[transition-state theory on rev-vdW-DF2//r²SCAN+rVV10] amorphous HfO2 surface with an OH density of 6.7 nm⁻², reaction O-[C3H9Si]* + ZnEt2 → O-ZnEt* + [C3H9Si]Et (ZnEt2 = diethylzinc) at a full inhibitor layer of (dimethylamino)trimethylsilane (bound by SiMe3(NMe2) + H* → SiC3H9* + C2H7N; 2.5 per nm²), at a gas pressure of 10 Pa, in a 1.19 nm² simulation cell (remark: not checked against measurements; one patch of a glass that a learned potential made; with estimated vibrations): log10 of the rate constant of the reaction from the adsorbed state in s⁻¹ (250 °C) = -10.7
[transition-state theory on optB88-vdW//r²SCAN+rVV10] bare W(110) surface, reaction [C3H7O]* + HfCl4 → Cl* + [C3H7O]HfCl3 at a full inhibitor layer of isopropanol (bound by iPrOH → C3H7O* + ½ H2; 4.0 per nm²), at a gas pressure of 10 Pa, in a 1.48 nm² simulation cell (remark: not checked against measurements; a higher saddle may lie on the way; an unconfirmed saddle; with estimated vibrations): log10 of the rate constant of the reaction from the adsorbed state in s⁻¹ (250 °C) = -0.5